Calculations on an O vacancy with added N near the interface of amorphous SiO2 on amorphous InGaZnO4 (3.1 Å into the amorphous InGaZnO4 from interface 2) with HISS (remark: one site in one model; a lower structure may be missing; not checked against measurements) yield an energy required to remove the N atom to a free neutral atom at fixed defect charge +2 of 1.96 eV.